DFT results

formula	symmetry	case	method	lowest zone-centre optic mode frequency (negative when imaginary) [1/cm]
Sc2GaN3	P-3m1	on the lattice of Sc2AlN3	PBEsol	129.7